SiO2/Si(111) (model 2), Si dangling bond (backed by three Si, a centre of the Pb family) near the interface, located in Si, interface 1 at a distance of 1.6 Å
functional: r²SCAN
remark: one site in one model; one charge is only metastable; the same calculation in HSE06 failed its lab check
E(+1/0) − EV, with EV of Si: -0.19 eV

an O vacancy near the interface of HfO2/SiO2 on Si(001), 2.2 Å into the amorphous SiO2 from interface 4, the lower (001) face of Si against SiO2, at a site bonded to 2 Si
functional: HISS
remark: one site in one model; one charge is only metastable; the same calculation in HSE06 missed its lab check
E(+1/0) − EV, with EV of Si: -0.15 eV

H interstitial close to the Si(001)/Si3N4 interface, 0.3 Å deep in the Si from interface 2, bonds to 1 N at charge +1 vs. 1 Si at charge -1
functional: TASK
remark: one site in one model; one charge is only metastable; the H stays a proton, with its electrons on the stack's own atoms; the same calculation in HSE06 missed its lab check
E(0/-1) − EV, with EV of Si: -0.14 eV

Al2O3/Si(001) interface with a nearby oxygen vacancy, in a-Al2O3 at a distance of 6.7 Å from interface 1, where the upper Si(001) surface meets Al2O3, at a position bonded to 3 Al
functional: HSE06
remark: one site in one model; includes a wider rearrangement of the stack; not converged with the cell's size; a lower structure may be missing; this method missed its lab check
E(+2/0) − EV, with EV of Si: 0.49 eV
thermodynamic transition level (+2/0), energy below the conduction band minimum of Si: 0.63 eV
+2/0 CTL referenced to the VBM of amorphous Al2O3: 3.21 eV
CTL (+2/0) depth below the a-Al2O3 CBM: 2.22 eV

near-interface V_O in a Hf0.5Zr0.5O2/SiO2/Si(001) heterostructure, 2.2 Å deep in a-SiO2 from interface 1 with the top (001) surface of Si, 2-fold Si-coordinated site
functional: HISS
remark: one site in one model; one charge is only metastable; not converged with the cell's size; the same calculation in HSE06 missed its lab check
E(+2/+1) − EV, with EV of Si: -0.75 eV
E(+1/0) − EV, with EV of Si: -0.79 eV

interstitial H near the interface of Si2N2O on Si(001), 4.5 Å into the amorphous Si2N2O from interface 2, bonded to 1 N at charge +1, bonded to 2 Si at charge -1
functional: HSE06
remark: one site in one model; one charge is only metastable; its depth differs with its charge; this method missed its lab check
E(+1/0) − EV, with EV of Si: 4.03 eV
thermodynamic transition level (+1/0), energy below the conduction band minimum of Si: -2.90 eV
+1/0 CTL referenced to the VBM of amorphous Si2N2O: 5.66 eV
CTL (+1/0) depth below the a-Si2N2O CBM: -0.65 eV
E(+1/-1) − EV, with EV of Si: 1.95 eV
thermodynamic transition level (+1/-1), energy below the conduction band minimum of Si: -0.83 eV

Si4O5N2/Si(001) interface with a nearby nitrogen vacancy, within a-Si4O5N2, 2.1 Å beyond interface 1, first shell of 3 Si
functional: HSE06
remark: one site in one model; the defect moves or rebonds away from this site; includes a wider rearrangement of the stack; not converged with the cell's size; this method missed its lab check
E(0/-1) − EV, with EV of Si: 0.96 eV
thermodynamic transition level (0/-1), energy below the conduction band minimum of Si: 0.17 eV
0/-1 CTL referenced to the VBM of amorphous Si4O5N2: 3.38 eV
CTL (0/-1) depth below the a-Si4O5N2 CBM: 2.62 eV

N_Si at a Si dangling-bond site backed by three Si atoms near the Si(001)/HfO2 interface, 0.7 Å from the bottom HfO2/Si(001) interface (interface 2), on the Si side
functional: HSE06
remark: one site in one model; a metastable level; its depth differs with its charge; this method missed its lab check
E(-1/-2) − EV, with EV of Si: 0.82 eV

interstitial H near the interfaces of the ZrO2/SiO2 stack on Si(001), 1.0 Å into the Si from interface 1, the upper (001) face of Si against SiO2, bonded to 2 Si at charge +1, bonded to 1 Zr at charge -1
functional: r²SCAN
remark: one site in one model; one charge is only metastable; its depth differs with its charge; the same calculation in HSE06 missed its lab check
E(+1/-1) − EV, with EV of Si: -0.12 eV